Calculated properties

Rh2PtGe4 (C2/m) was studied in r²SCAN, where its V/N equals 16.4 Å³/atom.
V2MnIr (F-43m) was studied in r²SCAN, where its V/N equals 13.7 Å³/atom.
orthorhombic MoRh2Pd (Pmmn, No. 59) was studied in r²SCAN, where its V/N equals 14.3 Å³/atom.
Within r²SCAN, Ni5PdGa2 (Pbam) is found to have a V/N of 11.7 Å³/atom.
orthorhombic Ba2Ag5Zn5 (Amm2, No. 38) was studied in r²SCAN, where its V/N equals 21.5 Å³/atom.
hexagonal YInSeS (P-6m2, No. 187) was studied in r²SCAN+rVV10, where its V/N equals 26.6 Å³/atom.
tetragonal CeGdCu2O2S2 (P4mm, No. 99) was studied in r²SCAN, where its V/N equals 15.9 Å³/atom.
Within r²SCAN, hexagonal CoNb4Se8 (P6_3/mmc, No. 194) is found to have a V/N of 20.4 Å³/atom.
Within r²SCAN, cubic Ti4CN3 (Pm-3m, No. 221) is found to have a V/N of 9.6 Å³/atom.
Within r²SCAN, orthorhombic Fe2RuGe (Pmmm, No. 47) is found to have a V/N of 12.8 Å³/atom.
Within r²SCAN, orthorhombic LaY2Pt (Cmcm, No. 63) is found to have a V/N of 29.5 Å³/atom.
monoclinic ordered BeSnAs0.5P1.5 (C2, No. 5) was studied in r²SCAN, where its V/N equals 20.4 Å³/atom.
Within r²SCAN+rVV10, rhombohedral SrLa4Y3Se8 (R-3m, No. 166) is found to have a V/N of 26.5 Å³/atom.
Within r²SCAN, Ti6Ni5Zn (C2/m) is found to have a V/N of 13.7 Å³/atom.
Cr3O5 (C2/c) was studied in r²SCAN+U, where its V/N equals 9.9 Å³/atom.
Within r²SCAN, orthorhombic TaMnB2 (Pnma, No. 62) is found to have a V/N of 9.8 Å³/atom.
orthorhombic BaCuCrS3 (Cmcm, No. 63) was studied in r²SCAN, where its V/N equals 20.1 Å³/atom.
monoclinic Mg2Pd2Si (C2/c, No. 15) was studied in r²SCAN, where its V/N equals 16.8 Å³/atom.
Within r²SCAN, hexagonal Hf6RhAs2 (P-62m, No. 189) is found to have a V/N of 19.2 Å³/atom.
Hf3Ni2AuZn3 (P-62m) was studied in r²SCAN, where its V/N equals 16.0 Å³/atom.
Within r²SCAN+rVV10, tetragonal Ba2Pd3AgSb4 (P-4m2, No. 115) is found to have a V/N of 24.7 Å³/atom.
monoclinic Li3YBr4Cl2 (C2, No. 5) was studied in r²SCAN+rVV10, where its V/N equals 24.2 Å³/atom.
Nb5Mo4Fe (P4/mmm) was studied in r²SCAN, where its V/N equals 16.3 Å³/atom.
Within r²SCAN, hexagonal Hf3AuC2 (P6_3/mmc, No. 194) is found to have a V/N of 15.1 Å³/atom.